{"compound": "trilayer with MoSe2 outer layers, a WSe2 middle layer and an AbA CaC AbA arrangement", "system": "stacking sequence read from the bottom up, capital letters denote anions, lattice-matched by strain", "method": "HSE06 on r2SCAN+rVV10 geometries", "remark": "not checked against measurements", "layer 2 character of the conduction-band minimum (bottom layer = 1) [%]": 0.00, "layer 3 character of the conduction-band minimum (bottom layer = 1) [%]": 50}
{"compound": "a stack of MoS2, WS2 and WS2 (bottom to top) in AbA CaC AbA stacking", "system": "sites lettered from the bottom, anions in capitals, strained to a common lattice", "method": "HSE06 on r2SCAN+rVV10 geometries", "remark": "not checked against measurements", "layer 2 character of the conduction-band minimum (bottom layer = 1) [%]": 0.00, "layer 3 character of the conduction-band minimum (bottom layer = 1) [%]": 0.00}